DFT results

r²SCAN predicts that the (100) surface of Nb3Co2NiSi3 (space group Pnma) has a surface energy σ of 2.90 J/m^2.
HSEsol gives copper strontium tin selenide (SrCu2SnSe4) (space group #40) a magnetization M of 0.00 μ_B/atom.